GGA-PBEsol predicts that cubic Sr3CaAu intermetallic (Pm-3m) has a lowest optical phonon at the zone centre (negative if imaginary) of 48.58 cm⁻¹, an electron-phonon coupling constant λ of 0.126 and an electrons' mean free path at 300 K of 18.19 nm.
MACE-MPA-0 (machine-learned potential) predicts that rhombohedral Na2CrSnI6 (sodium chromium tin iodide) (R3) has a lowest optical phonon at the zone centre (negative if imaginary) of 37.24 cm⁻¹.
MACE-MPA-0 (machine-learned potential) predicts that trigonal RbScHgBr6 (rubidium scandium mercury bromide) (P312) has a lowest optical phonon at the zone centre (negative if imaginary) of 18.72 cm⁻¹.
PET-MAD-S 1.6 (machine-learned potential) gives trigonal RhCu2Al3 intermetallic (P-3m1) a lowest optical phonon at the zone centre (negative if imaginary) of 102.7 cm⁻¹.